Computed values

At the DFT-r2SCAN level, Hf3FeRu4 (space group P4/mmm) shows a magnetization M of 0.57 μ_B/atom.
At the DFT-r2SCAN level, MgNiIr (space group Imma) shows a magnetization M of 0.02 μ_B/atom.
At the DFT-r2SCAN level, Sc2HfCo3 (space group P-3m1) shows a magnetization M of 0.22 μ_B/atom.
According to DFT-r2SCAN, UPdGa (space group P-62m) has a magnetization M of 0.00 μ_B/atom.
At the r2SCAN+U level, Li3V2O4F2 (space group P21/m) shows a magnetization M of 0.27 μ_B/atom.
At the DFT-r2SCAN level, Ba2Cu7(AsO4)6 (space group P-1) shows a magnetization M of 0.03 μ_B/atom.
According to DFT-r2SCAN, YSc2Cu (space group Pnma) has a magnetization M of 0.00 μ_B/atom.
At the r2SCAN+U level, Ba2CoF6 (space group P-1) shows a magnetization M of 0.00 μ_B/atom.
At the DFT-r2SCAN level, ordered ScMg0.5Hg0.5 (space group Fm-3m) shows a magnetization M of 0.00 μ_B/atom.
At the DFT-r2SCAN level, Tl2CuPu3O12 (space group C2/m) shows a magnetization M of 0.00 μ_B/atom.
At the DFT-r2SCAN level, Ti2CrSi6 (space group C222) shows a magnetization M of 0.00 μ_B/atom.
At the r2SCAN+U level, W7O17(PO4)2 (space group P2_1/c) shows a magnetization M of 0.06 μ_B/atom.
According to DFT-r2SCAN, V5MoSi2 (space group P-4m2) has a magnetization M of 0.08 μ_B/atom.
According to DFT-r2SCAN, CrRh4IrGa2 (space group P4/mmm) has a magnetization M of 0.00 μ_B/atom.
At the r2SCAN+U level, Ca2AlTiO5 (space group Cc) shows a magnetization M of 0.11 μ_B/atom.
At the DFT-r2SCAN level, Na4LiPu3O12 (space group Im-3m) shows a magnetization M of 0.15 μ_B/atom.
At the DFT-r2SCAN level, Na2AgP2O7 (space group C2/c) shows a magnetization M of 0.00 μ_B/atom.
At the DFT-r2SCAN level, Cu6FeTiSe8 (space group P-42m) shows a magnetization M of 0.14 μ_B/atom.
According to DFT-r2SCAN, VMn (space group Pm-3m) has a magnetization M of 0.10 μ_B/atom.
At the DFT-r2SCAN level, Zr2WCo3 (space group R-3m) shows a magnetization M of 0.00 μ_B/atom.
At the r2SCAN+rVV10 level, FrIrCl6 (space group R-3m) shows a magnetization M of 0.25 μ_B/atom.
At the DFT-r2SCAN level, Cr3Ru (space group P4/mmm) shows a magnetization M of 0.49 μ_B/atom.
At the r2SCAN+rVV10 level, RbNiPu2Se4 (space group Cmcm) shows a magnetization M of 0.00 μ_B/atom.
According to DFT-r2SCAN, TiPdSb (space group F-43m) has a magnetization M of 0.00 μ_B/atom.
At the DFT-r2SCAN level, FeNi3Ga2 (space group P-3m1) shows a magnetization M of 0.00 μ_B/atom.
At the r2SCAN+U level, Ag2CuF4 (space group Cmmm) shows a magnetization M of 0.14 μ_B/atom.
At the DFT-r2SCAN level, CoNi7 (space group P-6m2) shows a magnetization M of 0.88 μ_B/atom.
At the r2SCAN+U level, K3TlCu2F9 (space group C2) shows a magnetization M of 0.00 μ_B/atom.
At the r2SCAN+U+rVV10 level, Tl3MnCl7 (space group P4/mbm) shows a magnetization M of 0.27 μ_B/atom.
According to DFT-r2SCAN, VW3P8 (space group Cm) has a magnetization M of 0.05 μ_B/atom.
According to DFT-r2SCAN, Y7Pd2Pt2 (space group Imm2) has a magnetization M of 0.00 μ_B/atom.
At the DFT-r2SCAN level, Ti2Ni5Ir (space group Pbam) shows a magnetization M of 0.05 μ_B/atom.